First-principles data

Crystal  Symmetry  Theory  Result
monoclinic SnCu₂MgOSe₃  No. 8  r2SCAN  lowest Γ-point phonon frequency excluding acoustic modes (imaginary reported as negative) 56.72 cm-1
rhombohedral Al₃In₄As₂Sb₅  No. 160  HISS  cell volume per atom 30.1 Å3/atom